Computed values

HISS predicts that the In_As point defect near the HfO2/In-terminated InAs(001) heterointerface (5.0 Å into the InAs from interface 2, the lower cation-terminated (001) face of InAs against HfO2, at a site bonded to 4 In) (remark: one site in one model; the same calculation in HSE06 missed its lab check) has a U_eff = E(q+1) + E(q−1) − 2E(q) at q = +1 of 0.29 eV, a U_eff = E(q+1) + E(q−1) − 2E(q) at q = 0 of 0.28 eV and a U_eff = E(q+1) + E(q−1) − 2E(q) at q = -1 of 0.37 eV.
RPBE//rev-vdW-DF2 gives the reaction Ru(hfac)2(CO)2* → Ru(hfac)2(CO)* + CO* on Ru(0001) precovered with 3.8 CO per nm² (1.59 nm² cell, hfac: hexafluoroacetylacetonate) (remark: the reactant is unbound in this method, so this means little) an activation barrier relative to the adsorbed reactant of 0.14 eV.